First-principles data

| formula | symmetry | case | theory | energy of substitution [eV] |
|---|---|---|---|---|
| Sn$_{4}$S$_{4}$Se$_{3}$Te | #8 | indium substituting for tin (site 3 of 3), 1/8 substitution | HSE06 hybrid DFT | 0.3 |
| MoNi$_{3}$ | #194 | cobalt substituting for molybdenum, 1/6 substitution | MACE-MPA-0 (machine-learned potential) | 0.3 |